Computed values

Calculations on Sb substituting for Ti in Ba3HfTi2O9 (space group P-3m1) (1 in 6) with DFT-HSE06 (remark: doubtful: it includes the strain energy of another functional's geometry) yield a substitution energy E_sub of 6.66 eV.
With vdW-DF3-opt2, we obtain for Pb at the Al position (Pb(Al)) in AlPd2Ba (space group R-3m) (site fraction 1/8) (remark: doubtful: it includes the strain energy of another functional's geometry) a substitution energy E_sub of 1.11 eV.
With r²SCAN+SOC, we obtain for I at the Te position (I(Te)) (site 3 of 5) in TlGe3SbTe5 (space group Cm) (site fraction 1/15) (remark: doubtful: it includes the strain energy of another functional's geometry) a substitution energy E_sub of 0.28 eV.
With PET-MAD-S 1.6 (machine-learned potential), we obtain for Br substituting for S (site 1 of 2) in Sc4SeS3 (space group Cmmm) (1 in 12) a substitution energy E_sub of 2.57 eV.
With DFT-r2SCAN, we obtain for Ga at the Ge position (Ga(Ge)) in Ti2GeO6 (space group C2/c) (site fraction 1/4) (remark: doubtful: it includes the strain energy of another functional's geometry) a substitution energy E_sub of 2.23 eV.
With DFT (LDA), we obtain for Hg at the Zn position (Hg(Zn)) (site 3 of 3) in AlZn7 (space group P-6m2) (site fraction 1/21) (remark: doubtful: it includes the strain energy of another functional's geometry) a substitution energy E_sub of 0.52 eV.
Calculations on Ta at the Hf position (Ta(Hf)) in Hf2Ge (space group I4/mcm) (site fraction 1/16) with DFT-PBEsol yield a substitution energy E_sub of 0.46 eV.
Calculations on F at the C position (F(C)) in CaC2-type YC2 (site fraction 1/16) with MS-PBEl (remark: doubtful: it includes the strain energy of another functional's geometry) yield a substitution energy E_sub of -2.02 eV.
Calculations on N substituting for B in Hf4BC3 (space group Pm-3m) (1 in 4) with SevenNet-0 (machine-learned potential) yield a substitution energy E_sub of -3.81 eV.
With PET-OMat-S (machine-learned potential), we obtain for N at the C position (N(C)) (site 6 of 8) in W3Si5C8 (space group Pm) (site fraction 1/16) a substitution energy E_sub of -0.99 eV.
Calculations on Si at the Ga position (Si(Ga)) in Ga2Co7La3 (space group C2/m) (site fraction 1/6) with PET-OMat-S (machine-learned potential) yield a substitution energy E_sub of -0.74 eV.
With PET-OMat-S (machine-learned potential), we obtain for Cd at the In position (Cd(In)) in InCu6O8 (space group Fm-3m) (site fraction 1/4) a substitution energy E_sub of 2.00 eV.